With GAM, we obtain for a tin-on-phosphorus substitution in orthorhombic Zn2PN3 (Cmc21) (substituted fraction x = 1/6) (remark: doubtful: it includes the strain energy of another functional's geometry) a substitution energy of 4.89 eV. With PBEsol, we obtain for an yttrium-on-titanium substitution in Cu3Au-type TiIr3 (substituted fraction x = 1/8) a substitution energy of 1.64 eV. With HSE06, we obtain for orthorhombic Cu2SnS2Se (Cmc21) a computed smallest direct gap of 0.603 eV and a hole mass (harmonic mean over directions) of 0.278 m_e. Calculations on Au substituting for Mg in chalcopyrite MgSiP2 (I-42d) (1 in 16) with PBEsol (remark: doubtful: the moment doesn't fit the electron count, so bands are partly filled on this k-mesh) yield a net spin moment of the cell of 0.753 μB and a largest spin moment on one atom of 0.115 μB. With SCAN+rVV10, we obtain for monoclinic magnesium tin selenide (MgSn4Se5) (C2/m) (remark: doubtful: it includes the strain energy of another functional's geometry) a formation energy of -0.56 eV/atom. Calculations on a (110) film of SrMgLaIn (about 14 Å thick, with Hg for the outermost In) with PBEsol yield a density of states within about 0.2 eV of the Fermi level of 0.997 states/eV per atom. Calculations on the (001) facet of tetragonal TiPd8 intermetallic (I4/mmm) (3.9 Å thick) with r²SCAN yield a mean distance to the nearest neighbour of 2.571 Å, a distance between the film's outermost nuclei of 2.142 Å and a shortest distance between two atoms of 2.506 Å. Calculations on a lanthanum-on-niobium substitution in hexagonal niobium sulfide (Nb3S4) (P63/m) (16.7% La-doped) with revTPSS yield a density of states within about 0.4 eV of the Fermi level of 0.433 states/eV per atom. With PBEsol+SOC, we obtain for rhombohedral Co3Ni2 intermetallic (R-3m) a density of states within about 0.2 eV of the Fermi level of 1.132 states/eV per atom, a largest spin moment on one atom of 1.625 μB and a largest orbital moment on one atom, in size of 0.069 μB. With optB88-vdW, we obtain for a neutral missing selenium atom (site 2 of 3) in triclinic TiSn3S5Se3 (P1) (24-atom simulation cell, with respect to the elemental phases) (remark: doubtful: it includes the strain energy of another functional's geometry) a formation energy of 1.01 eV. With WC, we obtain for tetragonal VCuGa2 intermetallic (P4/mmm) a density of states within about 0.4 eV of the Fermi level of 0.442 states/eV per atom. With r²SCAN, we obtain for a neutral missing aluminum atom (next to 6 Al, 2 Cu, 3 Mo and 1 W) in orthorhombic ordered W0.5Mo1.5CuAl5 (Cmmm) (32-atom simulation cell, with respect to the elemental phases) a formation energy of 3.30 eV. With r2SCAN+SOC, we obtain for the orthorhombic Si2CSn (100) surface (Fmm2) (16.5 Å thick) an ionization energy of 4.84 eV. With rVV10, we obtain for B2 RhIn a density of states within about 0.4 eV of the Fermi level of 0.514 states/eV per atom. Calculations on the (100) facet of tetragonal hafnium ruthenium silicide (Hf2RuSi2) (P4/mbm) (9.4 Å thick) with HSE06 yield a computed band gap of 0.00 eV. With PBEsol, we obtain for rhombohedral gold bismuth telluride (AuBi2Te) (R-3m) (remark: doubtful: it relaxed to a cell whose proportions differ from the given one's by over 8%) a lowest optical phonon at the zone centre (negative if imaginary) of 65.63 cm⁻¹. Calculations on a mercury-on-gold substitution in monoclinic zirconium gold germanide (ZrAuGe2) (C2/m) (substituted fraction x = 1/8) with vdW-DF3-opt1 yield a density of states within about 0.4 eV of the Fermi level of 0.436 states/eV per atom. With r²SCAN, we obtain for the (10-10) facet of trigonal hafnium zirconium nitride (Hf2Zr3N4) (P-3m1) (11.1 Å thick) a surface energy of 2.52 J/m2. Calculations on rhombohedral In5Sn intermetallic (R32) with PBEsol (remark: without LO-TO splitting) yield a highest zone-center phonon frequency of 120 cm-1. With HSE06, we obtain for a neutral carbon interstitial in monoclinic Zr8C3N2 (C2/m) (periodic cell with 26 atoms) a density of states within about 0.4 eV of the Fermi level of 0.269 states/eV per atom. With LDA, we obtain for monoclinic CaAgAuSiS4 (C2) an onset of strong absorption (10 per μm) of 2.595 eV, a reflectance at 589 nm of 26.30 %, a refractive index at 589 nm of 3.104, an extinction coefficient at 589 nm of 0.071, a refractive index at 193 nm of 1.962 and an extinction coefficient at 193 nm of 1.754. With r2SCAN+SOC, we obtain for tetragonal Zr8NbMoGa6 intermetallic (I-42m) a density of states within about 0.4 eV of the Fermi level of 0.888 states/eV per atom and an energy of mixing from Zr4NbGa3 and Zr4MoGa3 in the I4/mcm structure of -3.355 meV/atom. With PET-MAD-S 1.6 (machine-learned potential), we obtain for orthorhombic SnTiS2Te2 (Imm2) an elastic Debye temperature of 184.8 K. Calculations on Sc3InGaN5 (Imm2) with HISS yield a computed band gap of 2.79 eV. Calculations on O1-NiO2 (P-3m1) with r2SCAN+D3(BJ) yield a lattice constant a of 2.780 Å and a lattice constant c of 4.354 Å. Calculations on a neutral missing platinum atom in rhombohedral YPt2Al intermetallic (R-3m) (32-atom simulation cell, with respect to the elemental phases) with r²SCAN yield a formation energy of 1.62 eV. Calculations on the (100) facet of monoclinic TiIrAu intermetallic (C2/m) (17.4 Å thick) with r²SCAN yield a work function of 4.74 eV. With PBEsol, we obtain for Ru2PtCoAl4 (P4/mmm) a computed band gap of 0.00 eV. Calculations on the (11-20) facet of hexagonal copper zinc arsenide (CuZnAs) (P63mc) (8.2 Å thick) with r2SCAN+SOC yield an ionization energy of 4.69 eV. With HSE06, we obtain for a bismuth-on-niobium substitution in wolframite-type ScNbO4 (substituted fraction x = 1/4) a lattice constant a of 4.832 Å, a lattice constant b of 5.710 Å, a lattice constant c of 5.131 Å, a mean distance from the doped site to its 6 nearest neighbours of 2.083 Å and a change in volume per atom of 2.043 %. With BLYP, we obtain for the (001) surface of Ca3TaN3 (Cmcm) (12.7 Å film) (remark: doubtful: it includes the strain energy of another functional's geometry) a surface energy of 0.74 J/m2. Calculations on tetragonal Ti12NiAl3 intermetallic (P4/mmm) with PBEsol yield a density of states within about 0.4 eV of the Fermi level of 1.226 states/eV per atom.